Crystal	Space group	System	Functional	Remark	Result
hexagonal AlHf4N2Te	P-6m2	-	GGA-PBEsol	-	electronic density of states near the Fermi level (within about 0.2 eV) 0.396 states/eV per atom; VRH shear modulus G 95.17 GPa; Young's modulus E in the Hill approximation 238.4 GPa; C11 270.2 GPa; C12 81.40 GPa; C13 118.0 GPa
CdTlF6	R-3	-	HSE	-	electronic density of states near the Fermi level (within about 0.2 eV) 0.342 states/eV per atom
tetragonal NiNb2	I4/mcm	-	r²SCAN	-	electronic density of states near the Fermi level (within about 0.2 eV) 1.095 states/eV per atom
YMo2B6	P6/mmm	-	optB88-vdW	-	electronic density of states near the Fermi level (within about 0.2 eV) 0.473 states/eV per atom
V3AuCu	I4mm	-	r²SCAN	-	electronic density of states near the Fermi level (within about 0.2 eV) 0.775 states/eV per atom; Drude plasma energy ħω_p averaged over directions 3.553 eV; intraband plasma energy for polarisation parallel to the basal plane 3.839 eV; Drude plasma frequency for light polarized along c 2.895 eV; direction-averaged resistivity scaling figure of merit (ρ0λ) 11.41 10⁻¹⁶ Ω m²; ρ0λ within the basal plane 9.820 10⁻¹⁶ Ω m²
Mo2TiSe6	C2/m	on the lattice of Zr2TiSe6	HISS	-	electronic density of states near the Fermi level (within about 0.2 eV) 0.206 states/eV per atom
ScCu2Ga3	P6/mmm	-	r²SCAN	-	electronic density of states near the Fermi level (within about 0.2 eV) 0.277 states/eV per atom
tetragonal Mo3Ti3N4	P4mm	-	r²SCAN	-	electronic density of states near the Fermi level (within about 0.2 eV) 0.534 states/eV per atom
cubic PdPt3	Pm-3m	-	HSE	-	electronic density of states near the Fermi level (within about 0.2 eV) 1.133 states/eV per atom
monoclinic Al4N3As	Cm	-	GGA-PBEsol	-	electronic density of states near the Fermi level (within about 0.2 eV) 0.063 states/eV per atom
monoclinic Rh2Ba2Si3Ge3	C2	uniaxial [001] strain of -2.25%, laterally clamped	rSCAN	-	electronic density of states near the Fermi level (within about 0.2 eV) 0.399 states/eV per atom
monoclinic WNbO4	P2/m	-	r2SCAN+rVV10	-	electronic density of states near the Fermi level (within about 0.2 eV) 0.426 states/eV per atom
orthorhombic Ni2Re	Cmcm	-	HSE	-	electronic density of states near the Fermi level (within about 0.2 eV) 0.383 states/eV per atom
CaPt3B	P-6m2	-	r²SCAN	-	electronic density of states near the Fermi level (within about 0.2 eV) 0.139 states/eV per atom; Drude plasma energy ħω_p averaged over directions 3.967 eV; intraband plasma energy for polarisation parallel to the basal plane 4.010 eV; Drude plasma frequency for light polarized along c 3.878 eV; direction-averaged resistivity scaling figure of merit (ρ0λ) 26.83 10⁻¹⁶ Ω m²; ρ0λ within the basal plane 27.31 10⁻¹⁶ Ω m²
orthorhombic Pb3Si	Pmma	-	GGA-PBEsol	-	electronic density of states near the Fermi level (within about 0.2 eV) 0.276 states/eV per atom
monoclinic SnSiGe2	Pm	uniaxial strain ε = +1% along [010]	HSE	-	electronic density of states near the Fermi level (within about 0.2 eV) 0.011 states/eV per atom; E(ε) − E(0) 0.886 meV atom⁻¹; uniaxial stress (tension positive) 1.132 GPa
cubic SnPt2Y	Fm-3m	-	AM05	-	electronic density of states near the Fermi level (within about 0.2 eV) 0.492 states/eV per atom; average Fermi velocity 7.199 10⁵ m/s
orthorhombic Cd3MgBa2Ge4	C222	biaxial ε∥ = -1%, (001) plane	HSE	doubtful	electronic density of states near the Fermi level (within about 0.2 eV) 0.207 states/eV per atom
trigonal WTaS3Te	P3m1	uniaxial strain ε = +3% along [1-100]	r2SCAN+D3(BJ)	-	electronic density of states near the Fermi level (within about 0.2 eV) 0.430 states/eV per atom; E(ε) − E(0) 10.49 meV atom⁻¹; uniaxial stress (tension positive) 5.368 GPa
tetragonal GaTi2Hf	P4/mmm	-	TM	-	electronic density of states near the Fermi level (within about 0.2 eV) 0.927 states/eV per atom
rhombohedral Ge3C	R-3m	biaxial ε∥ = +2.4%, (0001) plane	TM	-	electronic density of states near the Fermi level (within about 0.2 eV) 0.068 states/eV per atom
tetragonal LiTi3	P4/mmm	-	LDA	-	electronic density of states near the Fermi level (within about 0.2 eV) 1.243 states/eV per atom; average Fermi velocity 1.692 10⁵ m/s
rhombohedral Al4Pt2Co	R-3m	biaxial ε∥ = +2.4%, (0001) plane	r²SCAN	-	electronic density of states near the Fermi level (within about 0.2 eV) 0.165 states/eV per atom; E(ε) − E(0) 17.08 meV atom⁻¹; ⟨σ∥⟩ (tension positive) 7.632 GPa
orthorhombic Al2CuIrRu2	F222	-	WC	-	electronic density of states near the Fermi level (within about 0.2 eV) 0.834 states/eV per atom